SiGeS4 (Pc) (2 + 2 superlattice) was studied in PET-OMat-S (machine-learned potential), where its ΔH<sub>f</sub> equals -0.48 eV atom⁻¹.

Within r2SCAN, Ca<sub>2</sub>HfTiSb<sub>4</sub> (P2/m, No. 10) ((1+1) SL) is found to have a ΔH<sub>f</sub> of -0.84 eV atom⁻¹.

Sr<sub>2</sub>CaMgPb<sub>2</sub> (Pmc2<sub>1</sub>, No. 26) ((1+1) SL) was studied in SevenNet-0 (machine-learned potential), where its ΔH<sub>f</sub> equals -0.52 eV atom⁻¹.

Within PBEsol, YLuAg<sub>2</sub>Te<sub>4</sub> (P-3m1, No. 164) ((2+2) SL) is found to have a ΔH<sub>f</sub> of -0.86 eV atom⁻¹.

Nb<sub>2</sub>CrRh (P4/mmm, No. 123) was studied in r2SCAN, where its ΔH<sub>f</sub> equals -0.16 eV atom⁻¹.

Within HSE06, CsAuSe<sub>2</sub> (P4/mbm, No. 127) is found to have a ΔH<sub>f</sub> of -0.67 eV atom⁻¹.

AuIn<sub>2</sub>Sn<sub>2</sub>Sb (P2/m, No. 10) ((1+1) SL) was studied in r2SCAN, where its ΔH<sub>f</sub> equals -0.02 eV atom⁻¹.

Within r2SCAN, TaNbMn<sub>2</sub>Ni<sub>4</sub> (P4/mmm, No. 123) ((1+1) SL) is found to have a ΔH<sub>f</sub> of -0.18 eV atom⁻¹.

Sc<sub>4</sub>AuCuAgCd (R3m, No. 160) ((1+1) SL) was studied in HSE06, where its ΔH<sub>f</sub> equals -0.44 eV atom⁻¹.

Hf3Zr3MnInBi (P-6) (1 + 1 superlattice) was studied in MACE-MPA-0 (machine-learned potential) (remark: doubtful: it relaxed to a cell whose proportions differ from the given one's by over 8%), where its ΔH<sub>f</sub> equals -0.18 eV atom⁻¹.

MgAlGaSe<sub>4</sub> (P2, No. 3) ((2+2) SL) was studied in HSE06, where its ΔH<sub>f</sub> equals -1.02 eV atom⁻¹.

LaCuHgAu (C2/m, No. 12) ((2+2) SL) was studied in vdW-DF-C09 (remark: doubtful: it includes the strain energy of another functional's geometry), where its ΔH<sub>f</sub> equals -0.40 eV atom⁻¹.

Within PET-OMat-S (machine-learned potential), Co<sub>2</sub>NiPdSi<sub>4</sub> (P1, No. 1) ((2+2) SL) is found to have a ΔH<sub>f</sub> of -0.45 eV atom⁻¹.

Within PBEsol, Ir2Co3Ni3 (Pmn21) (2 + 2 superlattice) is found to have a ΔH<sub>f</sub> of 0.02 eV atom⁻¹.

Within PET-OMAD-S (machine-learned potential), Mo<sub>2</sub>SiP (Pmc2<sub>1</sub>, No. 26) ((1+1) SL) is found to have a ΔH<sub>f</sub> of -0.50 eV atom⁻¹.

2H-AgGaO2 (P63/mmc) was studied in PBEsol, where its ΔH<sub>f</sub> equals -1.30 eV atom⁻¹.

Within WC, ordered Zr<sub>0.5</sub>Ti<sub>0.5</sub>Al<sub>3</sub> (I4mm, No. 107) ((1+1) SL) (remark: doubtful: it includes the strain energy of another functional's geometry) is found to have a ΔH<sub>f</sub> of -0.45 eV atom⁻¹.

CrMoP<sub>2</sub> (P-3m1, No. 164) ((3+3) SL) was studied in r2SCAN+rVV10 (remark: doubtful: it includes the strain energy of another functional's geometry), where its ΔH<sub>f</sub> equals -0.52 eV atom⁻¹.

Within PBEsol, CrTi<sub>2</sub>HfC<sub>2</sub>N<sub>2</sub> (Cm, No. 8) ((2+2) SL) is found to have a ΔH<sub>f</sub> of -1.14 eV atom⁻¹.

Within MACE-MPA-0 (machine-learned potential), LaOH (F-43m, No. 216) is found to have a ΔH<sub>f</sub> of -2.36 eV atom⁻¹.

Within BEEF-vdW, PdPt2NiSi2 (P3m1) (remark: doubtful: it includes the strain energy of another functional's geometry) is found to have a ΔH<sub>f</sub> of -0.53 eV atom⁻¹.

Within PBEsol, Sc2HfZrN4 (P4/mmm) (1 + 1 superlattice) is found to have a ΔH<sub>f</sub> of -2.10 eV atom⁻¹.

Within r2SCAN, FeAuGa<sub>2</sub> (Pmma, No. 51) (remark: doubtful) is found to have a ΔH<sub>f</sub> of -0.04 eV atom⁻¹.

Mg<sub>2</sub>SnSiN<sub>4</sub> (Cm, No. 8) ((1+1) SL) was studied in PET-OMAD-S+D3(BJ) (machine-learned potential), where its ΔH<sub>f</sub> equals -0.84 eV atom⁻¹.